Hole carriers in monoclinic La2W3O12 [No. 15] was studied in r²SCAN + SOC (remark: The holes are so heavy that they may hop rather than move in bands, which the calculation assumes), where its S (300 K, doping 1e+18 cm⁻³) equals 720 μV/K, its S (300 K, doping 1e+19 cm⁻³) equals 522 μV/K, its S (300 K, doping 1e+20 cm⁻³) equals 324 μV/K and its S (300 K, doping 1e+21 cm⁻³) equals 134 μV/K.
CB electrons in tetragonal SrPtGe3 [No. 107] was studied in r²SCAN + SOC (remark: The undoped crystal's own electrons and holes change the coefficient by 10 μV/K or more up to 10²¹ per cm³ at 300 K, up to 10²¹ at 600 K and up to 10²¹ at 900 K, and the second set's often at heavier doping and lower temperature too. Those values hang on the overlap, and on giving electrons and holes the same relaxation time. HSE06 gives these bands no gap), where its S (300 K, doping 1e+18 cm⁻³) equals -3 μV/K, its S (300 K, doping 1e+19 cm⁻³) equals -3 μV/K, its S (300 K, doping 1e+20 cm⁻³) equals -3 μV/K and its S (300 K, doping 1e+21 cm⁻³) equals -5 μV/K.
CB electrons in triclinic Tl3SbS4 [No. 2] was studied in HSE06 + SOC, where its S (300 K, doping 1e+18 cm⁻³) equals -421 μV/K, its S (300 K, doping 1e+19 cm⁻³) equals -230 μV/K, its S (300 K, doping 1e+20 cm⁻³) equals -84 μV/K and its S (300 K, doping 1e+21 cm⁻³) equals -36 μV/K.
Within r²SCAN + SOC, CB electrons in monoclinic Cu2CdSiTe2S2 [No. 5] is found to have a S (300 K, doping 1e+18 cm⁻³) of -258 μV/K, a S (300 K, doping 1e+19 cm⁻³) of -99 μV/K and a S (300 K, doping 1e+20 cm⁻³) of -61 μV/K.
Within HSE06 + SOC, CB electrons in PX-phase PbTiO3 is found to have a S (300 K, doping 1e+18 cm⁻³) of -539 μV/K, a S (300 K, doping 1e+19 cm⁻³) of -342 μV/K, a S (300 K, doping 1e+20 cm⁻³) of -155 μV/K and a S (300 K, doping 1e+21 cm⁻³) of -30 μV/K.
Electrons in Rb2AgVS4 [Fddd] was studied in r²SCAN + SOC (remark: The undoped crystal's own electrons and holes change the coefficient by 10 μV/K or more up to 10¹⁸ per cm³ at 900 K, and the second set's often at heavier doping and lower temperature too. Those values hang on the gap, and on giving electrons and holes the same relaxation time. r2SCAN usually makes a gap too narrow. HSE06 gives these bands a gap of 2.36 eV; The electrons are so heavy that they may hop rather than move in bands, which the calculation assumes), where its S (300 K, doping 1e+18 cm⁻³) equals -701 μV/K, its S (300 K, doping 1e+19 cm⁻³) equals -503 μV/K, its S (300 K, doping 1e+20 cm⁻³) equals -308 μV/K and its S (300 K, doping 1e+21 cm⁻³) equals -139 μV/K.
Within HSE06 + SOC, CB electrons in orthorhombic ordered Mg0.5Zn0.5S [No. 31] is found to have a S (300 K, doping 1e+18 cm⁻³) of -311 μV/K, a S (300 K, doping 1e+19 cm⁻³) of -134 μV/K and a S (300 K, doping 1e+20 cm⁻³) of -35 μV/K.
Within r²SCAN + SOC, CB electrons in tetragonal LiRh2Si2 [No. 127] (remark: The undoped crystal's own electrons and holes change the coefficient by 10 μV/K or more up to 10²¹ per cm³ at 300 K, up to 10²¹ at 600 K and up to 10²¹ at 900 K, and the second set's often at heavier doping and lower temperature too. Those values, of which some even have their sign reversed, hang on the overlap, and on giving electrons and holes the same relaxation time. HSE06 gives these bands no gap) is found to have a S (300 K, doping 1e+18 cm⁻³) of 4 μV/K, a S (300 K, doping 1e+19 cm⁻³) of 4 μV/K, a S (300 K, doping 1e+20 cm⁻³) of 4 μV/K and a S (300 K, doping 1e+21 cm⁻³) of 2 μV/K.
CB electrons in orthorhombic Ba2BiInS5 [No. 36] was studied in r²SCAN + SOC, where its S (300 K, doping 1e+18 cm⁻³) equals -574 μV/K, its S (300 K, doping 1e+19 cm⁻³) equals -376 μV/K, its S (300 K, doping 1e+20 cm⁻³) equals -181 μV/K and its S (300 K, doping 1e+21 cm⁻³) equals -32 μV/K.
Within r²SCAN + SOC, holes in RbC4N5 [P21/c] (remark: The holes are so heavy that they may hop rather than move in bands, which the calculation assumes) is found to have a S (300 K, doping 1e+18 cm⁻³) of 739 μV/K, a S (300 K, doping 1e+19 cm⁻³) of 540 μV/K, a S (300 K, doping 1e+20 cm⁻³) of 342 μV/K and a S (300 K, doping 1e+21 cm⁻³) of 141 μV/K.
Within HSE06 + SOC, electrons in Sr2Nb2O7 [Cmcm] is found to have a S (300 K, doping 1e+18 cm⁻³) of -476 μV/K, a S (300 K, doping 1e+19 cm⁻³) of -282 μV/K, a S (300 K, doping 1e+20 cm⁻³) of -115 μV/K and a S (300 K, doping 1e+21 cm⁻³) of -38 μV/K.
Hole carriers in antifluorite Ca2Sn was studied in r²SCAN + SOC (remark: The undoped crystal's own electrons and holes change the coefficient by 10 μV/K or more up to 10¹⁸ per cm³ at 600 K and up to 10²⁰ at 900 K, and the second set's often at heavier doping and lower temperature too. Those values, of which some even have their sign reversed, hang on the gap, and on giving electrons and holes the same relaxation time. r2SCAN usually makes a gap too narrow. HSE06 gives these bands a gap of 0.93 eV), where its S (300 K, doping 1e+18 cm⁻³) equals 700 μV/K, its S (300 K, doping 1e+19 cm⁻³) equals 502 μV/K, its S (300 K, doping 1e+20 cm⁻³) equals 313 μV/K and its S (300 K, doping 1e+21 cm⁻³) equals 174 μV/K.